DFT results

Calculations on tetragonal Mg2FeRh3 (P4/mmm) with DFT (r2SCAN) yield a mean Bader basin volume (Mg) of 5.1 Å³, a mean Bader basin volume (Fe) of 10.5 Å³ and a mean Bader basin volume (Rh) of 21.6 Å³.

With hybrid DFT (HSE06), we obtain for Ag5SbO5 (C2/m) a calculated band gap of 0.93 eV.